When Sc2MgPt4Ga (R-3m) is calculated with r2SCAN, the volume is 16.4 Å³/atom.
When BaSr3Zn (C2/m) is calculated with r2SCAN, the states at the Fermi level is 0.72 per eV per atom.
We ran r2SCAN+rVV10 on Mn2CrTiTe6 (R3) and found that its field gradient Vzz (Cr) is 0.35 ×10²¹ V/m², its field gradient's asymmetry (Cr) is 0.00, its quadrupole coupling size (Cr) is 1.28 MHz, its highest NQR line (Cr) is 0.640 MHz, its field gradient Vzz (Ti) is 1.62 ×10²¹ V/m² and its field gradient's asymmetry (Ti) is 0.00.
We ran HSE06 on Ca3MgSn2 (Ibam) and found that its computed band gap is 0.50 eV.
We ran r2SCAN shifted to the HSE06 gap on Cu2CdGeSe3S (Cm) and found that its computed onset above band gap is 0.03 eV, its onset of direct absorption at 10 per μm is 2.00 eV, its direct absorption at 589 nm is 12 per μm and its efficiency of an ideal solar cell 0.5 μm thick by direct absorption is 30.5 %.
We ran r2SCAN+rVV10 on Ba5O4 (I4/m) and found that its field gradient Vzz (O) is -0.66 ×10²¹ V/m², its field gradient's asymmetry (O) is 0.67, its quadrupole coupling size (O) is 0.408 MHz and its highest NQR line (O) is 0.114 MHz.
When CaY4S7 (Cm) is calculated with r2SCAN, the elastic constant (C46) is -3.5 GPa.
When Ti4InSiN2 (P-6m2) is calculated with r2SCAN, the reflectance (450 nm) is 48 %, the reflectance (550 nm) is 53 %, the reflectance (633 nm) is 52 % and the reflectance (650 nm) is 52 %.
We ran r2SCAN on ordered Hf3In0.75Al0.25 (P4/mmm) and found that its resistivity times mean free path along worst axis is 19.3 ×10⁻¹⁶ Ω m².
When NiGeIrO6 (P-31c) is calculated with r2SCAN+U, the hole mass (in the ab plane) is 2.3 m_e and the hole mass (along c) is 2.8 m_e.
When Li4TiSnO6 (C2) is calculated with r2SCAN, the distance to the next valence band is 0.03 eV.
When Mn2O(PO4) (P-1) is calculated with r2SCAN+U, the distance to the next valence band of its spin is 0.17 eV.
When Sr2Zn4In3Ge (P-4m2) is calculated with r2SCAN, the electrons per atom (filled shells, Zn 3d) is 10, the band centre from the Fermi level (filled shells, Zn 3d) is -7.48 eV, the electrons per atom (filled shells, In 5s) is 1.6, the band centre from the Fermi level (filled shells, In 5s) is -5.61 eV, the electrons per atom (filled shells, In 5p) is 3.1 and the band centre from the Fermi level (filled shells, In 5p) is -2.29 eV.
When Th5Sc3 (P4/mmm) is calculated with r2SCAN, the states at the Fermi level per eV per atom of its element (Th 6d) is 0.94, the states at the Fermi level per eV per atom of its element (Th 5f) is 0.35 and the states at the Fermi level per eV per atom of its element (Sc 3d) is 0.96.
We ran r2SCAN+U on K3Ta2MoO9 (C2/m) and found that its electrons per atom (filled shells, K 3p) is 5.9, its band centre from the valence band top (filled shells, K 3p) is -12.32 eV, its electrons per atom (filled shells, Ta 5d) is 2.3, its band centre from the valence band top (filled shells, Ta 5d) is -4.78 eV, its electrons per atom (filled shells, Mo 4d) is 3.5 and its band centre from the valence band top (filled shells, Mo 4d) is -4.77 eV.
When CrPaRuO6 (P-31c) is calculated with HSE06, the computed least direct gap is 1.68 eV.
We ran r2SCAN on KAgHfF6 (P312) and found that its formation energy is -3.21 eV/atom.
We ran r2SCAN on CsCeO(AsO4) (C2/c) and found that its field gradient Vzz (As) is 1.47 ×10²¹ V/m², its field gradient's asymmetry (As) is 0.60, its quadrupole coupling size (As) is 11.1 MHz and its highest NQR line (As) is 5.86 MHz.
When Ge3Te4 (C2/m) is calculated with r2SCAN+rVV10, the shear modulus is 21.0 GPa, the Young's modulus is 54.3 GPa, the Poisson ratio is 0.29, the density is 6.26 g/cm³, the hydrostatic bulk modulus is 43.8 GPa and the universal anisotropy index is 0.41.
We ran r2SCAN shifted to the HSE06 gap on TbEr2YN4 (P2/m) and found that its refractive index at long wavelengths is 3.02, its electronic permittivity is 9.10, its refractive index at 589 nm is 2.96, its birefringence at long wavelengths is 0.005, its birefringence at 589 nm is 0.002 and its onset of direct absorption at 1 per μm is 1.29 eV.
We ran r2SCAN on Li2Ag4P6O18·2H2O (P-1) and found that its shear modulus is 15.4 GPa, its Young's modulus is 41.6 GPa, its Poisson ratio is 0.35, its density is 3.68 g/cm³, its hydrostatic bulk modulus is 44.9 GPa and its universal anisotropy index is 0.90.
We ran r2SCAN+U on MnGa2MoO6 (C2/c) and found that its electrons per atom (filled shells, Mn 3d) is 5.2, its band centre from the valence band top (filled shells, Mn 3d) is -2.36 eV, its electrons per atom (filled shells, Ga 4s) is 0.5, its band centre from the valence band top (filled shells, Ga 4s) is -7.21 eV, its electrons per atom (filled shells, Ga 4p) is 0.7 and its band centre from the valence band top (filled shells, Ga 4p) is -5.11 eV.
When ScZr2Sb2 (P4/mbm) is calculated with r2SCAN, the states at the Fermi level per eV per atom of its element (Sc 3d) is 0.81, the states at the Fermi level per eV per atom of its element (Zr 4d) is 0.72, the states at the Fermi level per eV per atom of its element (Sb 5s) is 0.009 and the states at the Fermi level per eV per atom of its element (Sb 5p) is 0.051.
We ran r2SCAN+rVV10 on Sr4AsP2 (I-42d) and found that its mean Bader basin volume (Sr) is 20.0 Å³, its mean Bader basin volume (As) is 41.2 Å³ and its mean Bader basin volume (P) is 39.4 Å³.